DFT results

surface step Rh(acac)(CO)₂* → Rh(acac)(CO)* + CO* on Al-precovered Rh(211) (5.6 Al/nm²), 1.78 nm² cell, acac: acetylacetonate by rev-vdW-DF2 (remark: this method missed its lab check on clean surfaces' barriers; it may split as it lands) → ETS − EIS, with the adsorbed reactant as initial state 0.21 eV
reaction Ru(dmbd)(CO)₃(a) → Ru(CO)₃(a) + dmbd(a) on Ru(10-15), dmbd: 2,3-dimethylbutadiene by optB88-vdW//rev-vdW-DF2 (remark: the same calculation in rev-vdW-DF2 missed its lab check; it probably has a faster way to split; DFT didn't follow the whole path) → ETS − EIS, with the adsorbed reactant as initial state 0.58 eV, Ea,app (from the gas-phase reactant) -4.09 eV